DFT results

With DFT-r2SCAN, we obtain for LaNi2GaSb in P4/nmm a field gradient Vzz (La) of 1.20 ×10²¹ V/m², a field gradient's asymmetry (La) of 0.00, a quadrupole coupling size (La) of 5.98 MHz, a highest NQR line (La) of 1.28 MHz, a field gradient Vzz (Ga) of -1.04 ×10²¹ V/m² and a field gradient's asymmetry (Ga) of 0.00. Calculations on K₂CaUTe₄ in P2/m, No. 10 with r2SCAN+rVV10 yield a field gradient Vzz (Ca) of 0.29 ×10²¹ V/m², a field gradient's asymmetry (Ca) of 0.37, a quadrupole coupling size (Ca) of 0.290 MHz and a highest NQR line (Ca) of 0.061 MHz. With DFT-r2SCAN, we obtain for Ni₇GaBi₂As₂ in I4/mmm, No. 139 a field gradient Vzz (Ga) of -0.95 ×10²¹ V/m², a field gradient's asymmetry (Ga) of 0.00, a quadrupole coupling size (Ga) of 3.91 MHz, a highest NQR line (Ga) of 1.95 MHz, a field gradient Vzz (Bi) of 18.3 ×10²¹ V/m² and a field gradient's asymmetry (Bi) of 0.00. Calculations on Cs₂CaMgSb₂ in P4̄m2, No. 115 with r2SCAN+rVV10 yield a field gradient Vzz (Sb) of -17.2 ×10²¹ V/m², a field gradient's asymmetry (Sb) of 0.70, a quadrupole coupling size (Sb) of 226 MHz and a highest NQR line (Sb) of 62.7 MHz. With DFT-r2SCAN, we obtain for FeRu₃Al₄ in I4/mmm, No. 139 a field gradient Vzz (Fe) of 5.00 ×10²¹ V/m², a field gradient's asymmetry (Fe) of 0.11, a field gradient Vzz (Al) of 0.25 ×10²¹ V/m², a field gradient's asymmetry (Al) of 0.65, a quadrupole coupling size (Al) of 0.893 MHz and a highest NQR line (Al) of 0.250 MHz. Calculations on CaPd₂Bi₂ in P2₁/m, No. 11 with DFT-r2SCAN yield a field gradient Vzz (Ca) of 3.39 ×10²¹ V/m², a field gradient's asymmetry (Ca) of 0.43, a quadrupole coupling size (Ca) of 3.35 MHz and a highest NQR line (Ca) of 0.704 MHz. With r2SCAN+rVV10, we obtain for NaYZnCl₆ in P3̄1c, No. 163 a field gradient Vzz (Zn) of -0.21 ×10²¹ V/m², a field gradient's asymmetry (Zn) of 0.00, a quadrupole coupling size (Zn) of 0.614 MHz, a highest NQR line (Zn) of 0.184 MHz, a field gradient Vzz (Cl) of -6.73 ×10²¹ V/m² and a field gradient's asymmetry (Cl) of 0.73. Calculations on Pt2PdAl in P4/mbm with DFT-r2SCAN yield a field gradient Vzz (Pd) of -7.07 ×10²¹ V/m², a field gradient's asymmetry (Pd) of 0.00, a quadrupole coupling size (Pd) of 113 MHz, a highest NQR line (Pd) of 33.9 MHz, a field gradient Vzz (Al) of 3.36 ×10²¹ V/m² and a field gradient's asymmetry (Al) of 0.31. With DFT-r2SCAN, we obtain for neodymium oxyorthosilicate (Nd₂SiO₅) in P2₁/c, No. 14 a field gradient Vzz (Si) of -2.32 ×10²¹ V/m² and a field gradient's asymmetry (Si) of 0.98. Calculations on ordered ZnGa₁.₅Al₀.₅ in P2₁/m, No. 11 with DFT-r2SCAN yield a field gradient Vzz (Al) of 0.90 ×10²¹ V/m², a field gradient's asymmetry (Al) of 0.44, a quadrupole coupling size (Al) of 3.18 MHz and a highest NQR line (Al) of 0.921 MHz. Calculations on BaSnAs₂ in I4̄2d, No. 122 with r2SCAN+rVV10 yield a field gradient Vzz (Ba) of 7.20 ×10²¹ V/m², a field gradient's asymmetry (Ba) of 0.00, a quadrupole coupling size (Ba) of 41.1 MHz, a highest NQR line (Ba) of 20.5 MHz, a field gradient Vzz (Sn) of 9.81 ×10²¹ V/m² and a field gradient's asymmetry (Sn) of 0.00. Calculations on TaNb₃In in C2/m, No. 12 with DFT-r2SCAN yield a field gradient Vzz (Ta) of 18.4 ×10²¹ V/m², a field gradient's asymmetry (Ta) of 0.64, a quadrupole coupling size (Ta) of 1407 MHz and a highest NQR line (Ta) of 289 MHz. Calculations on Ba₂FeTeO₆ in C2/m, No. 12 with r2SCAN+U yield a field gradient Vzz (Fe) of 18.0 ×10²¹ V/m² and a field gradient's asymmetry (Fe) of 0.54. Calculations on Rh₂AuGe₄ in R3̄m, No. 166 with DFT-r2SCAN yield a field gradient Vzz (Rh) of -3.15 ×10²¹ V/m² and a field gradient's asymmetry (Rh) of 0.00. Calculations on Co2As2O7 in Cm with r2SCAN+U yield a field gradient Vzz (Co) of 8.80 ×10²¹ V/m², a field gradient's asymmetry (Co) of 0.44, a quadrupole coupling size (Co) of 89.4 MHz and a highest NQR line (Co) of 18.8 MHz. With r2SCAN+U, we obtain for NaCr(CO₃)(SO₄) in P2₁, No. 4 a field gradient Vzz (Na) of 1.26 ×10²¹ V/m², a field gradient's asymmetry (Na) of 0.89, a quadrupole coupling size (Na) of 3.16 MHz, a highest NQR line (Na) of 1.78 MHz, a field gradient Vzz (Cr) of -2.75 ×10²¹ V/m² and a field gradient's asymmetry (Cr) of 0.50. With DFT-r2SCAN, we obtain for Ba₃V₂N₄ in Imma, No. 74 a field gradient Vzz (V) of -4.90 ×10²¹ V/m², a field gradient's asymmetry (V) of 0.85, a quadrupole coupling size (V) of 6.17 MHz and a highest NQR line (V) of 1.22 MHz. Calculations on diyttrium dioxide sulfide (Y₂O₂S) in Immm, No. 71 with DFT-r2SCAN yield a field gradient Vzz (Y) of 3.78 ×10²¹ V/m², a field gradient's asymmetry (Y) of 0.25, a field gradient Vzz (O) of 0.56 ×10²¹ V/m², a field gradient's asymmetry (O) of 0.70, a quadrupole coupling size (O) of 0.348 MHz and a highest NQR line (O) of 0.097 MHz. With DFT-r2SCAN, we obtain for La₂ScMg in P4/mmm, No. 123 a field gradient Vzz (La) of -7.53 ×10²¹ V/m², a field gradient's asymmetry (La) of 0.41, a quadrupole coupling size (La) of 37.5 MHz, a highest NQR line (La) of 7.90 MHz, a field gradient Vzz (Sc) of -1.83 ×10²¹ V/m² and a field gradient's asymmetry (Sc) of 0.00. Calculations on Yb2Cd(BO3)2 in C2/m with DFT-r2SCAN yield a field gradient Vzz (Cd) of -8.55 ×10²¹ V/m², a field gradient's asymmetry (Cd) of 0.65, a field gradient Vzz (B) of 2.64 ×10²¹ V/m², a field gradient's asymmetry (B) of 0.14, a quadrupole coupling size (B) of 2.59 MHz and a highest NQR line (B) of 1.30 MHz. With DFT-r2SCAN, we obtain for Nb₃V₄Sn₂ in P3̄m1, No. 164 a field gradient Vzz (Sn) of -0.61 ×10²¹ V/m² and a field gradient's asymmetry (Sn) of 0.00. Calculations on LaCoNiAs2 in P4/nmm with DFT-r2SCAN yield a field gradient Vzz (La) of -0.68 ×10²¹ V/m², a field gradient's asymmetry (La) of 0.00, a quadrupole coupling size (La) of 3.38 MHz, a highest NQR line (La) of 0.724 MHz, a field gradient Vzz (Co) of -4.50 ×10²¹ V/m² and a field gradient's asymmetry (Co) of 0.00. With DFT-r2SCAN, we obtain for Ca3Pm2UN6 in C2/m a field gradient Vzz (U) of 6.03 ×10²¹ V/m² and a field gradient's asymmetry (U) of 0.49. With r2SCAN+rVV10, we obtain for C₁₅H₁₁CrNO₃ in P1̄, No. 2 a field gradient Vzz (N) of -9.67 ×10²¹ V/m², a field gradient's asymmetry (N) of 0.29, a quadrupole coupling size (N) of 4.78 MHz, a highest NQR line (N) of 3.93 MHz, a field gradient Vzz (Cr) of 3.45 ×10²¹ V/m² and a field gradient's asymmetry (Cr) of 0.09.